Calculated properties

With r2SCAN, we obtain for orthorhombic MgIn8Ga2 (No. 65) a σ_abs/V for a small spherical nanoparticle in water at λ = 400–700 nm of 4.0 μm²/μm³ and a σ_abs/V for a small spherical nanoparticle in water at λ = 700–1350 nm of 1.0 μm²/μm³. With r2SCAN+rVV10, we obtain for trigonal Ni2PtBi6 (No. 162) a σ_abs/V for a small spherical nanoparticle in water at λ = 400–700 nm of 11 μm²/μm³ and a σ_abs/V for a small spherical nanoparticle in water at λ = 700–1350 nm of 2.9 μm²/μm³. With r2SCAN, we obtain for monoclinic Mg6Zn5In (No. 10) a σ_abs/V for a small spherical nanoparticle in water at λ = 400–700 nm of 8.0 μm²/μm³ and a σ_abs/V for a small spherical nanoparticle in water at λ = 700–1350 nm of 0.92 μm²/μm³. Calculations on hexagonal Ti5Zn (No. 189) with r2SCAN yield a σ_abs/V for a small spherical nanoparticle in water at λ = 400–700 nm of 14 μm²/μm³ and a σ_abs/V for a small spherical nanoparticle in water at λ = 700–1350 nm of 3.7 μm²/μm³. Calculations on monoclinic La4GeAsS2 (No. 10) with r2SCAN+rVV10 yield a σ_abs/V for a small spherical nanoparticle in water at λ = 400–700 nm of 13 μm²/μm³ and a σ_abs/V for a small spherical nanoparticle in water at λ = 700–1350 nm of 8.6 μm²/μm³. With r2SCAN, we obtain for monoclinic Zr3Ni7As4 (No. 12) a σ_abs/V for a small spherical nanoparticle in water at λ = 400–700 nm of 13 μm²/μm³ and a σ_abs/V for a small spherical nanoparticle in water at λ = 700–1350 nm of 4.6 μm²/μm³. Calculations on monoclinic La3Ga2Si4 (No. 12) with r2SCAN yield a σ_abs/V for a small spherical nanoparticle in water at λ = 400–700 nm of 17 μm²/μm³ and a σ_abs/V for a small spherical nanoparticle in water at λ = 700–1350 nm of 5.8 μm²/μm³. With r2SCAN, we obtain for Ti4GaSnC2 (P-6m2) a σ_abs/V for a small spherical nanoparticle in water at λ = 400–700 nm of 13 μm²/μm³ and a σ_abs/V for a small spherical nanoparticle in water at λ = 700–1350 nm of 5.1 μm²/μm³.